{"compound": "Ba4SnAt4", "space_group": "C2/m", "method": "r2SCAN+rVV10", "mean net atomic charge of Ba from Bader analysis [e]": 1.32, "mean net atomic charge of Sn from Bader analysis [e]": -2.15, "mean net atomic charge of At from Bader analysis [e]": -0.79}
{"compound": "tetragonal Au8 Hf1", "space_group": "I4/mmm, #139", "method": "r²SCAN", "mean net atomic charge of Hf from Bader analysis [e]": 2.01, "mean net atomic charge of Au from Bader analysis [e]": -0.25}
{"compound": "orthorhombic Cu1 Gd1 S1 Sr1 Te2", "space_group": "Cmcm, #63", "method": "r2SCAN+rVV10", "mean net atomic charge of Sr from Bader analysis [e]": 1.50, "mean net atomic charge of Gd from Bader analysis [e]": 1.77, "mean net atomic charge of Cu from Bader analysis [e]": 0.26, "mean net atomic charge of Te from Bader analysis [e]": -1.13, "mean net atomic charge of S from Bader analysis [e]": -1.28}
{"compound": "C17H9F4N", "space_group": "P-1", "method": "r2SCAN+rVV10", "mean net atomic charge of C from Bader analysis [e]": 0.21, "mean net atomic charge of H from Bader analysis [e]": 0.06, "mean net atomic charge of N from Bader analysis [e]": -1.32, "mean net atomic charge of F from Bader analysis [e]": -0.68}
{"compound": "orthorhombic B1 Nb1 Os1", "space_group": "Pbam, #55", "method": "r²SCAN", "mean net atomic charge of Nb from Bader analysis [e]": 1.45, "mean net atomic charge of Os from Bader analysis [e]": -0.73, "mean net atomic charge of B from Bader analysis [e]": -0.71}
{"compound": "tetragonal Ag1 Cu2 S4 Si1", "space_group": "I-42m, #121", "method": "r²SCAN", "mean net atomic charge of Ag from Bader analysis [e]": 0.48, "mean net atomic charge of Cu from Bader analysis [e]": 0.62, "mean net atomic charge of Si from Bader analysis [e]": 2.64, "mean net atomic charge of S from Bader analysis [e]": -1.09}
{"compound": "tetragonal Ca2 Ge4 Ir3 Zn1", "space_group": "P-4m2, #115", "method": "r²SCAN", "mean net atomic charge of Ca from Bader analysis [e]": 1.43, "mean net atomic charge of Ir from Bader analysis [e]": -1.24, "mean net atomic charge of Zn from Bader analysis [e]": 0.28, "mean net atomic charge of Ge from Bader analysis [e]": 0.14}
{"compound": "orthorhombic K1 Np1 S3 Zn1", "space_group": "Cmcm, #63", "method": "r2SCAN+rVV10", "mean net atomic charge of K from Bader analysis [e]": 0.84, "mean net atomic charge of Zn from Bader analysis [e]": 0.83, "mean net atomic charge of Np from Bader analysis [e]": 1.87, "mean net atomic charge of S from Bader analysis [e]": -1.18}
{"compound": "Sc4Zn3In", "space_group": "R-3m", "method": "r²SCAN", "mean net atomic charge of Sc from Bader analysis [e]": 1.42, "mean net atomic charge of Zn from Bader analysis [e]": -1.38, "mean net atomic charge of In from Bader analysis [e]": -1.54}
{"compound": "monoclinic (NH4)2C8O4F4", "space_group": "C2/m, #12", "method": "r2SCAN+rVV10", "mean net atomic charge of C from Bader analysis [e]": 0.76, "mean net atomic charge of H from Bader analysis [e]": 0.51, "mean net atomic charge of O from Bader analysis [e]": -1.27, "mean net atomic charge of N from Bader analysis [e]": -1.19, "mean net atomic charge of F from Bader analysis [e]": -0.67}
{"compound": "tetragonal Ca2 La1 N1 Si1", "space_group": "P4/mmm, #123", "method": "r²SCAN", "mean net atomic charge of Ca from Bader analysis [e]": 1.36, "mean net atomic charge of La from Bader analysis [e]": 1.52, "mean net atomic charge of Si from Bader analysis [e]": -2.30, "mean net atomic charge of N from Bader analysis [e]": -1.95}
{"compound": "monoclinic Ca1 F6 Mo1", "space_group": "C2/m, #12", "method": "r2SCAN+U", "mean net atomic charge of Ca from Bader analysis [e]": 1.72, "mean net atomic charge of Mo from Bader analysis [e]": 2.67, "mean net atomic charge of F from Bader analysis [e]": -0.73}
{"compound": "Am(IO3)3", "space_group": "P21/c", "method": "r²SCAN", "mean net atomic charge of Am from Bader analysis [e]": 2.29, "mean net atomic charge of I from Bader analysis [e]": 2.69, "mean net atomic charge of O from Bader analysis [e]": -1.15}
{"compound": "orthorhombic Rh5 Sc6", "space_group": "Immm, #71", "method": "r²SCAN", "mean net atomic charge of Sc from Bader analysis [e]": 1.52, "mean net atomic charge of Rh from Bader analysis [e]": -1.82}
{"compound": "La2RhPd3P4", "space_group": "P-4m2", "method": "r²SCAN", "mean net atomic charge of La from Bader analysis [e]": 1.64, "mean net atomic charge of Rh from Bader analysis [e]": -0.33, "mean net atomic charge of Pd from Bader analysis [e]": -0.34, "mean net atomic charge of P from Bader analysis [e]": -0.48}
{"compound": "orthorhombic Ag1 Pd5 Pt6", "space_group": "Immm, #71", "method": "r²SCAN", "mean net atomic charge of Pd from Bader analysis [e]": 0.13, "mean net atomic charge of Pt from Bader analysis [e]": -0.15, "mean net atomic charge of Ag from Bader analysis [e]": 0.27}
{"compound": "RaCaGe", "space_group": "P4/nmm", "method": "r²SCAN", "mean net atomic charge of Ra from Bader analysis [e]": 1.14, "mean net atomic charge of Ca from Bader analysis [e]": 1.29, "mean net atomic charge of Ge from Bader analysis [e]": -2.43}
{"compound": "triclinic B6 Be5 Li8 O18", "space_group": "P-1, #2", "method": "r²SCAN", "mean net atomic charge of Li from Bader analysis [e]": 0.90, "mean net atomic charge of Be from Bader analysis [e]": 1.77, "mean net atomic charge of B from Bader analysis [e]": 2.42, "mean net atomic charge of O from Bader analysis [e]": -1.70}
{"compound": "trigonal Rb2 Se1 Te3 Y2", "space_group": "P3m1, #156", "method": "r2SCAN+rVV10", "mean net atomic charge of Rb from Bader analysis [e]": 0.78, "mean net atomic charge of Y from Bader analysis [e]": 1.91, "mean net atomic charge of Te from Bader analysis [e]": -1.32, "mean net atomic charge of Se from Bader analysis [e]": -1.41}
{"compound": "hexagonal In3 Pd1 Sn2 Sr3", "space_group": "P-62m, #189", "method": "r²SCAN", "mean net atomic charge of Sr from Bader analysis [e]": 1.34, "mean net atomic charge of Pd from Bader analysis [e]": -1.05, "mean net atomic charge of In from Bader analysis [e]": -0.15, "mean net atomic charge of Sn from Bader analysis [e]": -1.25}
{"compound": "triclinic Br3 In1 Zn1", "space_group": "P1, #1", "method": "r2SCAN+rVV10", "mean net atomic charge of Zn from Bader analysis [e]": 1.01, "mean net atomic charge of In from Bader analysis [e]": 0.76, "mean net atomic charge of Br from Bader analysis [e]": -0.59}
{"compound": "monoclinic erbium monosilicate", "space_group": "P21/c, #14", "method": "r²SCAN", "mean net atomic charge of Er from Bader analysis [e]": 2.24, "mean net atomic charge of Si from Bader analysis [e]": 3.31, "mean net atomic charge of O from Bader analysis [e]": -1.56}
{"compound": "orthorhombic S1 Se3 Sn1 Zr1", "space_group": "Pmn21, #31", "method": "r2SCAN+rVV10", "mean net atomic charge of Zr from Bader analysis [e]": 2.08, "mean net atomic charge of Sn from Bader analysis [e]": 1.47, "mean net atomic charge of Se from Bader analysis [e]": -0.87, "mean net atomic charge of S from Bader analysis [e]": -0.95}
{"compound": "orthorhombic diphosphorus trisulfide", "space_group": "Pmn21, #31", "method": "r2SCAN+rVV10", "mean net atomic charge of P from Bader analysis [e]": 0.88, "mean net atomic charge of S from Bader analysis [e]": -0.59}
{"compound": "K2Ga2As2O", "space_group": "C2/m", "method": "r²SCAN", "mean net atomic charge of K from Bader analysis [e]": 0.80, "mean net atomic charge of Ga from Bader analysis [e]": 0.98, "mean net atomic charge of As from Bader analysis [e]": -1.09, "mean net atomic charge of O from Bader analysis [e]": -1.37}
{"compound": "monoclinic niobium oxyphosphate", "space_group": "Cc, #9", "method": "r²SCAN", "mean net atomic charge of Nb from Bader analysis [e]": 2.95, "mean net atomic charge of P from Bader analysis [e]": 3.91, "mean net atomic charge of O from Bader analysis [e]": -1.37}
{"compound": "hexagonal Al1 Ni2 Y1", "space_group": "P63/mmc, #194", "method": "r²SCAN", "mean net atomic charge of Y from Bader analysis [e]": 1.67, "mean net atomic charge of Ni from Bader analysis [e]": -1.57, "mean net atomic charge of Al from Bader analysis [e]": 1.47}
{"compound": "orthorhombic Nb1 Pt4 V1", "space_group": "Pmmm, #47", "method": "r²SCAN", "mean net atomic charge of Nb from Bader analysis [e]": 1.45, "mean net atomic charge of V from Bader analysis [e]": 1.30, "mean net atomic charge of Pt from Bader analysis [e]": -0.69}
{"compound": "monoclinic C8H16N6NiO4", "space_group": "P21/c, #14", "method": "r2SCAN+rVV10", "mean net atomic charge of Ni from Bader analysis [e]": 0.99, "mean net atomic charge of C from Bader analysis [e]": 1.14, "mean net atomic charge of O from Bader analysis [e]": -1.17, "mean net atomic charge of N from Bader analysis [e]": -1.30, "mean net atomic charge of H from Bader analysis [e]": 0.15}
{"compound": "monoclinic Se6 Sr5 Y1", "space_group": "C2/m, #12", "method": "r2SCAN+rVV10", "mean net atomic charge of Sr from Bader analysis [e]": 1.46, "mean net atomic charge of Y from Bader analysis [e]": 1.89, "mean net atomic charge of Se from Bader analysis [e]": -1.53}
{"compound": "orthorhombic Cu6 Ge1 Sn1", "space_group": "Pmm2, #25", "method": "r²SCAN", "mean net atomic charge of Cu from Bader analysis [e]": -0.02, "mean net atomic charge of Sn from Bader analysis [e]": 0.24, "mean net atomic charge of Ge from Bader analysis [e]": -0.12}
{"compound": "tetragonal Mg2 N2 Zn1", "space_group": "I4/mmm, #139", "method": "r²SCAN", "mean net atomic charge of Mg from Bader analysis [e]": 1.70, "mean net atomic charge of Zn from Bader analysis [e]": 0.68, "mean net atomic charge of N from Bader analysis [e]": -2.04}